Calculated properties

CoVSe4 (Pmn2_1) by r²SCAN+rVV10 => g(E_F) 0.28 per eV per atom
Ba2AuBi3 (Pmm2) by r²SCAN+rVV10 => plasma energy 2.80 eV, Fermi-surface rms average of v_F 5.31 ×10⁵ m/s, ρλ 35.1 ×10⁻¹⁶ Ω m², lowest free-carrier plasma energy 2.20 eV, largest principal plasma frequency 3.49 eV, ρ_0λ along the best axis 23.7 ×10⁻¹⁶ Ω m²
CuGeTe4 (C2/m) by r²SCAN+rVV10 => σ_abs/V for a small spherical nanoparticle in water at λ = 400–700 nm 18 μm²/μm³, σ_abs/V for a small spherical nanoparticle in water at λ = 700–1350 nm 1.8 μm²/μm³
BaCu2(PO4)2 (P-1) by r²SCAN+U => 5p orbital population per Ba atom (occupied states) 6.0, band center ε_5p − E_VBM of occupied Ba states -10.42 eV, 3d orbital population per Cu atom (occupied states) 9.2, band center ε_3d − E_VBM of occupied Cu states -3.04 eV, 3p orbital population per P atom (occupied states) 1.0, band center ε_3p − E_VBM of occupied P states -5.07 eV
Nb2Rh2GaSb (I-42d) by r²SCAN => zz component of the Ga electric-field-gradient tensor in its principal axis system -0.98 ×10²¹ V/m², asymmetry parameter η of the Ga EFG tensor 0.00, magnitude of e²qQ/h at the Ga site 4.06 MHz, max. NQR freq. (Ga) 2.03 MHz, zz component of the Sb electric-field-gradient tensor in its principal axis system 1.72 ×10²¹ V/m², asymmetry parameter η of the Sb EFG tensor 0.00
ordered Ba0.5Ca0.5Te (Pmmn) by r²SCAN+rVV10 => computed SOC-corrected minimum direct gap 1.57 eV
Sc3Mn2PtGe3 (Amm2) by r²SCAN => bulk modulus K 108 GPa
SrGaAl (P-6m2) by r²SCAN => 4s orbital population per Ga atom (occupied states) 1.2, occupied Ga 4s band center relative to the Fermi level -6.43 eV, 4p orbital population per Ga atom (occupied states) 2.8, occupied Ga 4p band center relative to the Fermi level -1.86 eV, 3p orbital population per Al atom (occupied states) 2.5, occupied Al 3p band center relative to the Fermi level -2.08 eV
LiBaYTe3 (Cmcm) by r²SCAN+rVV10 shifted to the HSE06 gap => refractive index at 589 nm for light polarized along a 3.10, refractive index n_b at 589 nm 2.88, n (E ∥ c, λ = 589 nm) 2.91
La2Zn5Ga3 (Ibam) by r²SCAN => interband ε_2 at 3 eV 16, interband ε_2 at 5 eV 8.1
Li3PbF7 (Cm) by HSE06 => computed minimum direct energy gap 5.11 eV, computed E_gap with SO coupling 4.92 eV, computed SOC-corrected minimum direct gap 5.14 eV
ZrNiAuAl (P-6m2) by r²SCAN => Zr 4d projected DOS at the Fermi level (states/eV per Zr atom) 0.80, Ni 3d projected DOS at the Fermi level (states/eV per Ni atom) 0.71, Au 5d projected DOS at the Fermi level (states/eV per Au atom) 0.089, Al 3p projected DOS at the Fermi level (states/eV per Al atom) 0.30
ScRh4Sn6 (I-42m) by r²SCAN => plasma energy 2.92 eV, Fermi-surface rms average of v_F 3.77 ×10⁵ m/s, ρλ 23.7 ×10⁻¹⁶ Ω m², lowest free-carrier plasma energy 2.88 eV, largest principal plasma frequency 2.98 eV, ρ_0λ along the best axis 22.7 ×10⁻¹⁶ Ω m²
BaAuZn2 (Cmcm) by r²SCAN => g(E_F) 0.51 per eV per atom
Tl2PbAuBr6 (P-1) by r²SCAN+rVV10 => energy separation to the next valence band of the same spin 0.49 eV
MoCo4Ni15 (P4/mmm) by r²SCAN => magnetic moment 0.00 μB/atom